Calculations on zinc-blende AlAs (F-43m) (+1% biaxial strain in the (001) plane, other dimensions held) with CHGNet 0.3.0 (machine-learned potential) yield an energy difference ΔE with respect to the unstrained lattice of 1.845 meV atom⁻¹ and an average in-plane stress (tensile positive) of 1.300 GPa.
Calculations on the aluminum tantalum carbide AlTaC₂ (P3m1, #156) (on the lattice of AlVC2) with PBE yield a near-Fermi-level density of states (DOS, window half-width ≈ 0.2 eV) of 0.123 states/eV per atom.
With PBEsol, we obtain for ScTi2V (Pmm2) a near-Fermi-level density of states (DOS, window half-width ≈ 0.2 eV) of 1.290 states/eV per atom and an average vF of 1.944 10⁵ m/s.
With PBE+D3(BJ), we obtain for MgSn3Zn2O6 (Pm) (-0.5% biaxial strain in the (001) plane) a lattice parameter a of 4.948 angstrom, a b of 3.318 angstrom, a lattice parameter c of 11.39 angstrom, a density ρ of 5.398 g/cc, a mean distance to the closest neighbouring atom of 2.031 angstrom and a shortest bond length from O to its first coordination sphere of 1.934 angstrom.
With PBE, we obtain for the tungsten niobium carbide WNb₂C₃ (P3̄m1, #164) (at 10 GPa) a lattice parameter a of 3.114 angstrom, a lattice parameter c of 7.624 angstrom, a density ρ of 10.52 g/cc, a mean distance to the closest neighbouring atom of 2.191 angstrom, a shortest bond length from Nb to its first coordination sphere of 2.207 angstrom and a largest Nb–ligand distance in the first coordination shell of 2.223 angstrom.
With MACE-MPA-0 (machine-learned potential), we obtain for Na₆GeSe (P6̄m2, #187) (remark: without LO-TO splitting) a top zone-centre optical mode of 189 1/cm.
With HSE06, we obtain for the lead titanium oxide PbTiO₄ (Cmmm, #65) (+1.2% biaxial strain in the (001) plane) a calculated smallest valence-to-conduction band gap at the same k-point of 2.326 eV.
Calculations on a 2D sheet of Sb₂Te₃ (-3% biaxial strain in its plane) with PBE yield an energy difference ΔE with respect to the unstrained lattice of 15.29 meV atom⁻¹ and an average in-plane stress σ2D (+ tensile, − compressive) of -2.542 N/m.